HSE06+D3(BJ) gives the (100) facet of TiZrSr2O6 (space group No. 87) (11.1 Å film) an E_vac − E_CBM of 2.43 eV.
PBEsol+U gives the (001) facet of TiGe2O6 (space group No. 5) (11.6 Å film) (remark: doubtful: it includes the strain energy of another functional's geometry) a surface energy of 0.66 J m-2.
PBE gives a neutral zirconium monovacancy in ordered Hf0.5Zr0.5C (space group No. 123) (32-atom cell, from the pure elements) (remark: doubtful: it includes the strain energy of another functional's geometry) a formation energy E_f of 9.04 eV.
PET-OMAD-S (machine-learned potential) predicts that a neutral hafnium-on-titanium antisite in TiZr2HfN4 (space group No. 123) (32-atom cell, from the pure elements) has a formation energy E_f of -0.25 eV.
SCAN gives indium incorporated on the silicon sublattice (site 5 of 7) in ordered Sn0.125Si0.875C (space group No. 8) (1 in 14) a calculated widest band gap in the vicinity of the Fermi level of 2.019 eV and a calculated E_gap (HOMO-LUMO) of 0.000 eV.
r2SCAN gives a neutral phosphorus monovacancy in ordered InP0.5Sb0.5 (space group No. 156) (36-atom cell, from the pure elements) a formation energy E_f of 2.20 eV.
WC predicts that the (100) facet of Hf2PbSrO6 (space group No. 121) (5.7 Å film) has a VBM depth below vacuum of 4.87 eV.
r2SCAN predicts that the (0001) facet of Nb3Te4 (space group No. 176) (3.7 Å film) has a work function of 4.33 eV.
revPBE predicts that ordered Si0.5Sn0.5 (space group No. 156) has a D(E) averaged from about 0.4 eV below to about 0.4 eV above EF of 0.158 states/eV per atom.
PBEsol predicts that the (010) facet of NiPdCoFe3 (space group No. 38) (7.1 Å film) (remark: doubtful: it includes the strain energy of another functional's geometry) has a surface energy of 2.69 J m-2.
r2SCAN+D3(BJ) predicts that Cr substituting for W (site 3 of 4) in W2S3Se (space group Pmm2) (1 in 8) has a lattice parameter a of 3.189 Å, a lattice parameter b of 12.57 Å, a cell length c of 5.519 Å, an average distance from the impurity site to the 6 nearest atoms of 2.340 Å and a volume change per atom of -1.021 %.
PBEsol gives Pb3Ni4Hf4Si (space group No. 215) an electron effective mass of 0.53 m_e.
HSE06@PBE predicts that wurtzite GaAs (space group P63mc) has a calculated lowest direct bandgap of 1.300 eV. Experiment gives GaAs (F-43m) a band gap of 1.42 eV (300 K, bulk).
PBE+D3(BJ) gives BiSb3Se2Te4 (space group No. 8) (remark: without LO-TO splitting) a top zone-centre optical mode of 173 1/cm.
PBE predicts that the (100) surface of MgAg3 (space group I4/mmm) (6.1 Å film) has a work function of 3.80 eV.
PBEsol predicts that the (100) surface of HfO2 (space group P42/nmc) (8.9 Å film) has a VBM depth below vacuum of 5.14 eV.